Calculated properties

We ran r2SCAN+U+rVV10 on monoclinic BiNi₂TiO₆ [C2/m, monoclinic] and found that its net moment is 0.1 μB/atom.
When tetragonal TiV₄W₃ [P4̄m2, tetragonal] is calculated with r2SCAN, the density is 11.29 g/cm³, the cohesive energy is 5.93 eV/atom and the states at Fermi level is 1.014 per eV per atom.
We ran r2SCAN on a (210) slab of orthorhombic HfMnAs [Pnma, orthorhombic] and found that its surface energy is 1.4 J/m2.
We ran r2SCAN+DMFT at 600 K, paramagnetic on monoclinic GaV₂O₆ [P2₁/c, monoclinic] (double counting: following, bands: r2scan, kelvin: 600) and found that its paramagnet's gap by DMFT is 0.0 eV, its paramagnet's largest lasting local moment along one axis by DMFT is 0.41 μB and its largest instantaneous local moment along one axis by DMFT is 1.48 μB.
We ran r2SCAN on tetragonal Ac₂MoO₆ [I4₁/acd, tetragonal] and found that its energy of formation is -3.2 eV/atom.
When trigonal Ba₃NiPd₅ [P3̄m1, trigonal] (compare: mixture) is calculated with PBEsol against the same mixture relaxed again, the energy in PBEsol above the mixture of its competing phases is 23 meV per atom.
We ran r2SCAN on YAl3S6 [C2/c] and found that its theoretical least direct gap is 2.98 eV.
When triclinic MoAu₅P₄ [P1̄, triclinic] is calculated with r2SCAN+rVV10, the density is 11.79 g/cm³, the energy above competing phases is 63 meV/atom, the cohesive energy is 4.08 eV/atom and the states at Fermi level is 0.22 per eV per atom.
When Ti4O3N2 [P4/mmm] is calculated with r2SCAN, the volume is 11 Å³/atom.
We ran r2SCAN on orthorhombic Ir₂MnSn [Cmmm, orthorhombic] and found that its theoretical band gap is 0.0 eV.
When tetragonal Ti₂CuSn [I4/mmm, tetragonal] is calculated with r2SCAN, the net moment is 0.0 μB/atom.
When triclinic Al₂NbVTe₆ [P1, triclinic] is calculated with r2SCAN+rVV10, the net moment is 0.1 μB/atom.